Relaxed structures from a DFT study of the In vacancy at the P core of the perfect 60° dislocation in InP (F-43m)

They can include metastable forms and reference structures, such as a clean host or a free molecule. Learned potentials proposed many of the starting structures, and made any amorphous part.

The defect in the dipole's cell (In287P288, charge +2, net moment 1 μB), relaxed in r2SCAN:
575
Lattice="19.6787 -20.5315 -0.9592 23.5939 20.5315 0.4259 0 0 16.707" pbc="T T T"
P 25.746 -0.47 -0.302
P 23.932 -3.846 -0.016
In 19.003 -2.994 -0.028
In 26.344 -2.985 -0.021
In 24.12 -6.407 0.122
P 16.644 -3.861 0.087
P 31.581 -3.565 0.109
P 21.528 -17.543 0.189
In 16.813 -16.711 0.247
In 23.977 -16.667 0.176
P 24.142 -14.101 0.221
In 19.346 -13.252 0.248
In 26.582 -13.262 0.248
P 26.647 -10.676 0.215
In 21.782 -9.818 0.209
In 29.076 -9.794 0.25
P 21.715 -7.258 0.152
P 29.094 -7.184 0.167
In 16.896 -6.409 0.215
In 31.523 -6.22 0.211
P 16.962 -14.161 0.315
P 19.387 -10.695 0.261
In 14.639 -9.921 0.327
P 14.571 -7.396 0.286
In 12.271 -3.07 0.349
In 34.214 -2.894 0.406
P 12.239 -10.715 0.507
In 9.877 -6.492 0.62
P 42.197 -0.482 0.56
In 37.484 0.424 0.596
P 7.471 -7.279 0.728
P 9.93 -3.971 0.731
P 35.01 -0.418 0.679
In 5.402 -2.934 0.84
P 38.003 2.944 0.75
In 8.709 0.316 0.868
In 33.443 4.057 0.925
In 35.851 7.295 0.866
P 6.163 -0.458 1.026
P 33.436 6.564 0.983
In 1.386 0.449 1.075
P 31.086 3.173 1.06
In 31.04 10.723 1.079
P 12.764 -0.65 1.186
P 9.195 2.861 1.18
In 28.663 7.363 1.163
P 28.643 9.894 1.187
P 11.77 6.243 1.312
P 26.313 6.425 1.301
In 14.183 7.209 1.347
P 14.21 9.822 1.279
P 21.487 9.793 1.342
In 16.651 10.67 1.336
In 23.888 10.679 1.296
P 23.973 13.238 1.325
P 16.737 13.252 1.332
In 26.367 14.146 1.263
P 26.59 16.698 1.345
In 11.733 3.581 1.368
In 26.434 3.878 1.362
P 19.093 6.356 1.402
In 21.504 7.229 1.377
In 19.188 14.086 1.361
P 19.429 16.648 1.423
In 21.893 17.534 1.419
P 16.785 2.917 1.481
P 24.09 2.955 1.485
In 19.219 3.786 1.498
In 17.123 0.363 1.628
P 29.312 -0.421 1.738
In 24.488 0.423 1.742
P 22.111 -0.468 1.769
In 22.644 -2.991 2.036
In 31.42 0.853 2.029
P 20.257 -3.854 2.076
P 27.681 -3.8 2.099
In 30.124 -2.892 2.137
P 14.802 -0.758 2.131
P 25.377 -7.242 2.219
In 20.482 -6.408 2.229
In 27.799 -6.376 2.236
P 17.946 -17.593 2.324
In 20.355 -16.666 2.276
P 20.526 -14.109 2.33
In 22.936 -13.232 2.301
P 22.995 -10.668 2.296
P 30.279 -10.721 2.35
In 18.188 -9.835 2.345
In 25.413 -9.815 2.289
P 18.101 -7.282 2.303
P 32.737 -7.161 2.321
P 13.33 -4.292 2.321
In 15.569 -3.215 2.315
In 15.81 -13.272 2.405
P 15.815 -10.734 2.427
In 13.415 -6.766 2.442
In 35.213 -6.391 2.456
P 35.404 -3.813 2.5
In 11.023 -9.935 2.612
In 37.925 -3.001 2.55
In 41.041 0.41 2.642
P 10.996 -7.423 2.68
P 38.585 -0.496 2.675
In 6.303 -6.442 2.829
In 8.793 -3.145 2.84
In 34.054 0.674 2.807
In 36.947 3.909 2.849
P 6.407 -3.9 2.926
P 37.01 6.437 2.937
P 34.554 3.157 2.991
P 9.62 -0.693 3.117
In 5.063 0.447 3.138
In 32.246 7.356 3.085
P 11.797 -0.976 3.209
P 2.563 -0.437 3.151
P 5.49 2.989 3.229
In 29.904 4.036 3.16
P 29.857 6.545 3.237
P 32.201 9.869 3.152
In 7.988 3.768 3.263
P 8.109 6.357 3.299
In 27.452 10.72 3.287
P 27.503 13.262 3.341
In 10.559 7.196 3.374
In 25.106 7.27 3.392
P 17.871 9.812 3.43
P 25.075 9.822 3.377
In 13.008 10.749 3.352
In 20.295 10.664 3.43
P 20.386 13.229 3.444
In 22.806 14.107 3.422
P 13.135 2.895 3.544
P 27.631 3.005 3.454
P 15.454 6.388 3.458
P 22.724 6.381 3.468
In 17.885 7.241 3.482
P 23.061 16.664 3.493
In 25.49 17.586 3.453
P 20.481 2.949 3.608
In 15.57 3.82 3.562
In 22.871 3.825 3.56
P 18.427 -0.482 3.809
In 20.836 0.403 3.814
In 28.059 0.495 3.783
P 25.737 -0.473 3.859
P 23.924 -3.846 4.146
In 26.337 -2.988 4.147
In 13.735 0.467 4.135
In 19.073 -2.981 4.165
In 23.962 -16.646 4.343
P 21.711 -7.26 4.319
P 29.094 -7.184 4.34
In 24.116 -6.406 4.292
P 31.581 -3.566 4.285
In 12.146 -3.352 4.309
P 21.519 -17.537 4.357
In 16.81 -16.709 4.417
P 24.135 -14.085 4.389
In 19.343 -13.253 4.422
In 26.577 -13.25 4.406
P 19.38 -10.695 4.43
P 26.644 -10.667 4.383
In 21.777 -9.822 4.38
In 29.076 -9.794 4.421
In 16.943 -6.507 4.439
In 31.524 -6.22 4.386
P 16.774 -3.968 4.392
P 16.956 -14.158 4.483
In 14.647 -9.962 4.555
P 14.601 -7.443 4.557
In 34.216 -2.894 4.582
P 12.239 -10.736 4.678
P 42.176 -0.479 4.719
In 9.839 -6.59 4.791
In 37.486 0.425 4.77
P 7.43 -7.321 4.905
P 9.827 -4.068 4.923
P 35.012 -0.418 4.855
P 38 2.947 4.924
In 35.85 7.277 5.043
In 5.433 -2.94 5.055
In 33.441 4.05 5.101
In 1.352 0.458 5.208
P 31.083 3.167 5.234
P 33.432 6.556 5.157
P 6.242 -0.456 5.251
In 8.787 0.391 5.328
In 28.657 7.347 5.341
In 31.022 10.685 5.26
P 9.255 2.916 5.394
P 28.625 9.876 5.366
In 26.371 14.149 5.444
In 26.434 3.873 5.537
P 11.777 6.302 5.5
P 26.306 6.418 5.477
In 14.203 7.235 5.535
P 14.215 9.84 5.458
P 21.495 9.809 5.518
In 16.657 10.679 5.513
In 23.895 10.688 5.472
P 23.976 13.246 5.503
P 16.739 13.259 5.507
In 19.189 14.089 5.533
P 26.61 16.703 5.533
In 11.8 3.694 5.583
P 19.113 6.389 5.582
In 21.522 7.249 5.556
P 19.423 16.651 5.592
In 21.883 17.535 5.576
P 16.848 2.955 5.679
P 24.09 2.956 5.66
In 19.265 3.829 5.686
P 22.125 -0.468 5.933
P 29.306 -0.423 5.91
In 17.299 0.417 5.936
In 24.499 0.424 5.909
In 22.677 -2.988 6.221
P 14.927 -0.526 6.171
In 31.418 0.846 6.199
P 20.3 -3.858 6.266
P 27.675 -3.798 6.271
In 30.121 -2.893 6.31
In 20.349 -16.667 6.45
P 25.373 -7.239 6.391
In 20.506 -6.414 6.411
In 27.795 -6.372 6.408
In 15.539 -3.052 6.414
P 17.939 -17.588 6.5
P 20.521 -14.108 6.507
In 22.932 -13.229 6.478
P 22.989 -10.665 6.471
P 30.278 -10.702 6.529
In 18.209 -9.867 6.543
In 25.409 -9.812 6.462
P 18.141 -7.321 6.524
P 32.739 -7.152 6.499
P 13.25 -4.045 6.492
In 15.817 -13.305 6.594
P 15.839 -10.774 6.629
In 13.387 -6.584 6.612
In 35.216 -6.386 6.634
P 35.407 -3.809 6.678
In 37.93 -2.999 6.727
In 11.05 -9.937 6.783
In 41.042 0.413 6.816
P 11.018 -7.419 6.851
P 38.586 -0.493 6.851
In 6.304 -6.449 7.015
In 34.052 0.67 6.984
In 36.945 3.902 7.029
P 6.442 -3.903 7.134
In 8.851 -3.178 7.107
P 37.009 6.428 7.118
P 34.551 3.153 7.169
P 2.484 -0.433 7.288
In 4.936 0.484 7.253
In 29.909 4.033 7.336
In 32.253 7.357 7.262
P 32.218 9.872 7.328
P 5.477 3.009 7.385
In 7.97 3.83 7.449
P 29.863 6.543 7.413
P 8.098 6.403 7.465
In 27.451 10.721 7.467
In 13.009 10.761 7.531
P 27.5 13.263 7.523
P 9.705 -0.759 7.645
P 27.634 3.004 7.63
P 15.45 6.38 7.642
P 22.733 6.394 7.647
In 10.553 7.221 7.565
In 25.114 7.276 7.571
P 17.867 9.813 7.608
P 25.074 9.827 7.556
In 20.291 10.664 7.608
P 20.376 13.227 7.619
In 22.794 14.103 7.595
In 25.443 17.584 7.607
P 13.13 2.865 7.722
In 15.575 3.806 7.749
In 22.892 3.841 7.741
In 17.881 7.242 7.663
P 23.028 16.66 7.658
P 20.509 2.964 7.792
P 18.56 -0.461 8.043
P 25.738 -0.472 8.037
In 20.936 0.427 8.016
In 28.062 0.495 7.96
In 13.738 0.402 8.203
P 23.936 -3.845 8.336
In 19.091 -2.983 8.338
In 26.347 -2.985 8.33
P 21.515 -17.54 8.529
In 23.957 -16.649 8.518
P 21.72 -7.261 8.509
P 29.092 -7.17 8.515
In 24.124 -6.407 8.475
P 16.751 -3.899 8.488
P 31.581 -3.56 8.461
In 16.812 -16.714 8.605
P 24.132 -14.086 8.563
In 19.349 -13.262 8.612
In 26.568 -13.237 8.588
P 19.39 -10.705 8.633
P 26.641 -10.656 8.559
In 21.784 -9.823 8.566
In 29.071 -9.775 8.595
In 16.932 -6.453 8.598
In 31.525 -6.213 8.563
P 16.96 -14.163 8.68
In 14.644 -9.928 8.708
P 14.59 -7.398 8.687
In 12.163 -3.453 8.678
In 34.217 -2.892 8.76
P 11.605 -0.944 8.823
P 12.244 -10.727 8.863
P 42.173 -0.483 8.896
In 9.823 -6.7 8.975
P 35.013 -0.416 9.033
In 37.489 0.424 8.95
P 7.405 -7.365 9.086
P 9.826 -4.205 9.146
P 38.001 2.946 9.106
In 5.335 -2.944 9.203
In 35.855 7.284 9.223
In 33.443 4.054 9.281
P 33.436 6.561 9.337
P 5.946 -0.428 9.383
In 1.348 0.457 9.394
P 31.085 3.172 9.415
In 31.011 10.649 9.434
In 8.36 0.468 9.458
P 9.169 2.921 9.547
In 28.655 7.333 9.517
P 28.613 9.858 9.543
P 14.209 9.836 9.633
In 26.348 14.142 9.619
In 11.752 3.648 9.749
In 26.44 3.869 9.716
P 11.758 6.278 9.667
P 26.304 6.413 9.656
In 14.182 7.228 9.71
In 21.523 7.251 9.734
P 21.49 9.809 9.696
In 16.652 10.676 9.692
In 23.889 10.685 9.651
P 23.958 13.241 9.679
P 16.737 13.257 9.685
In 19.187 14.088 9.713
P 26.535 16.696 9.693
P 24.098 2.953 9.84
P 19.115 6.394 9.76
P 19.423 16.649 9.771
In 21.884 17.532 9.76
P 16.854 2.961 9.864
In 19.268 3.835 9.862
P 22.153 -0.463 10.146
P 29.309 -0.419 10.089
In 17.349 0.429 10.116
In 24.521 0.424 10.103
P 14.996 -0.518 10.26
In 22.673 -2.989 10.404
In 31.421 0.851 10.378
P 20.29 -3.853 10.454
P 27.68 -3.796 10.455
In 30.125 -2.889 10.49
In 20.36 -16.676 10.634
In 25.415 -9.811 10.646
P 25.38 -7.239 10.575
In 20.498 -6.408 10.592
In 27.801 -6.371 10.592
In 15.6 -3.023 10.574
P 17.95 -17.6 10.678
P 20.532 -14.119 10.69
In 22.941 -13.236 10.661
P 22.999 -10.671 10.653
P 30.273 -10.69 10.697
In 18.194 -9.832 10.719
P 18.115 -7.277 10.696
P 32.737 -7.151 10.675
P 13.383 -4.169 10.727
In 15.811 -13.265 10.772
P 15.817 -10.724 10.808
In 13.424 -6.68 10.819
In 35.215 -6.387 10.812
P 35.407 -3.811 10.855
In 37.929 -3.001 10.906
In 11.049 -9.948 10.98
P 11.03 -7.436 11.048
P 38.59 -0.497 11.029
In 41.048 0.403 10.999
In 6.268 -6.481 11.186
In 8.67 -3.21 11.19
P 11.443 -0.859 11.153
In 34.056 0.675 11.163
In 36.948 3.911 11.208
P 6.299 -3.943 11.282
P 34.553 3.16 11.349
P 37.011 6.44 11.3
In 32.254 7.356 11.444
P 9.307 -0.727 11.48
P 2.444 -0.433 11.497
In 4.882 0.49 11.51
In 29.909 4.036 11.518
P 32.217 9.869 11.509
P 5.453 3.01 11.569
In 7.942 3.831 11.626
P 8.087 6.408 11.642
P 29.863 6.545 11.594
In 27.441 10.705 11.644
In 10.538 7.238 11.718
In 25.11 7.27 11.75
P 25.064 9.817 11.734
In 13.008 10.761 11.707
P 27.469 13.242 11.697
P 27.636 3.005 11.812
P 15.442 6.385 11.81
P 22.729 6.389 11.825
In 17.875 7.238 11.839
P 17.865 9.81 11.786
In 20.289 10.662 11.787
P 20.375 13.226 11.8
In 22.793 14.102 11.78
P 23.028 16.658 11.846
In 25.446 17.579 11.812
P 13.098 2.868 11.873
In 15.54 3.81 11.916
In 22.892 3.838 11.917
P 20.51 2.966 11.966
In 28.069 0.497 12.144
P 18.54 -0.452 12.244
P 25.748 -0.471 12.229
In 20.916 0.43 12.211
In 13.679 0.366 12.276
P 23.934 -3.847 12.517
In 19.071 -2.971 12.525
In 26.346 -2.986 12.511
P 31.583 -3.561 12.64
In 12.022 -3.2 12.6
P 21.519 -17.543 12.72
In 23.964 -16.652 12.716
P 26.645 -10.66 12.744
In 21.786 -9.824 12.741
P 21.72 -7.262 12.683
P 29.095 -7.178 12.698
In 24.124 -6.408 12.654
In 31.525 -6.215 12.742
P 16.724 -3.849 12.706
In 16.817 -16.716 12.774
P 16.965 -14.165 12.838
P 24.138 -14.089 12.751
In 19.351 -13.257 12.783
In 26.576 -13.241 12.774
P 19.39 -10.698 12.794
In 29.077 -9.787 12.781
In 16.916 -6.404 12.784
In 14.641 -9.897 12.919
P 14.583 -7.365 12.941
In 34.219 -2.892 12.938
P 12.249 -10.719 13.057
In 9.844 -6.574 13.133
P 42.164 -0.485 13.09
In 37.495 0.423 13.128
P 35.018 -0.417 13.209
P 7.436 -7.316 13.252
P 9.777 -4.057 13.252
P 38.005 2.946 13.281
In 5.375 -2.932 13.421
In 35.857 7.292 13.408
P 6.069 -0.438 13.545
In 33.444 4.06 13.461
P 33.439 6.567 13.519
In 1.334 0.455 13.606
P 31.086 3.178 13.595
In 31.028 10.691 13.612
In 8.586 0.368 13.733
P 9.172 2.91 13.693
In 28.66 7.351 13.696
P 28.63 9.879 13.719
P 11.75 6.324 13.822
P 26.31 6.42 13.834
P 14.209 9.837 13.811
In 23.888 10.683 13.831
In 26.358 14.144 13.805
In 11.701 3.71 13.864
In 26.438 3.875 13.895
P 19.106 6.379 13.934
In 14.185 7.229 13.883
In 21.514 7.243 13.911
P 21.488 9.804 13.875
In 16.651 10.674 13.869
P 23.965 13.24 13.861
P 16.736 13.255 13.863
In 19.185 14.085 13.893
P 26.567 16.696 13.889
In 21.879 17.529 13.946
P 16.839 2.947 14.003
P 24.095 2.956 14.02
In 19.248 3.815 14.03
P 19.419 16.647 13.952
In 17.082 0.366 14.206
P 22.144 -0.466 14.327
P 29.311 -0.419 14.272
In 24.513 0.426 14.286
P 20.282 -3.853 14.631
P 27.681 -3.798 14.633
In 22.664 -2.991 14.582
P 14.669 -0.362 14.559
In 31.421 0.855 14.557
In 30.124 -2.89 14.668
In 15.444 -2.84 14.699
In 20.357 -16.673 14.816
In 22.941 -13.236 14.842
P 22.996 -10.671 14.832
In 25.415 -9.817 14.827
P 25.378 -7.243 14.754
In 20.498 -6.405 14.764
In 27.799 -6.375 14.769
P 13.17 -3.884 14.819
P 17.946 -17.592 14.858
P 20.53 -14.114 14.866
In 15.82 -13.296 14.937
P 30.279 -10.711 14.885
In 18.202 -9.832 14.885
P 18.122 -7.281 14.854
P 32.738 -7.156 14.854
P 15.843 -10.764 14.965
In 13.348 -6.432 14.977
In 35.214 -6.388 14.99
P 35.408 -3.811 15.034
In 11.052 -9.881 15.15
In 37.931 -3 15.088
P 11.012 -7.358 15.215
P 38.591 -0.495 15.213
In 41.049 0.409 15.191
In 34.055 0.672 15.336
In 6.324 -6.415 15.363
In 8.847 -2.974 15.392
In 36.949 3.905 15.383
P 6.479 -3.878 15.46
P 34.555 3.155 15.524
P 37.014 6.432 15.476
P 9.893 -0.681 15.582
In 32.258 7.381 15.621
P 2.499 -0.439 15.674
In 4.971 0.454 15.67
In 29.91 4.048 15.695
P 32.228 9.899 15.685
P 5.486 2.991 15.751
In 7.985 3.813 15.794
P 8.102 6.391 15.826
P 29.869 6.558 15.77
In 27.457 10.73 15.82
In 10.557 7.207 15.919
In 25.108 7.274 15.925
P 25.079 9.826 15.909
In 13.008 10.755 15.886
P 27.521 13.273 15.873
P 13.037 2.982 15.965
P 27.638 3.011 15.989
In 15.523 3.739 16.05
P 15.427 6.342 15.982
P 22.727 6.383 16
In 17.86 7.215 16.011
P 17.858 9.793 15.962
In 20.283 10.652 15.964
P 20.374 13.218 15.977
In 22.792 14.098 15.957
P 23.032 16.655 16.025
In 25.449 17.581 15.987
P 20.485 2.952 16.14
In 22.873 3.828 16.094
P 18.448 -0.481 16.325
In 28.066 0.501 16.322
In 20.843 0.408 16.359
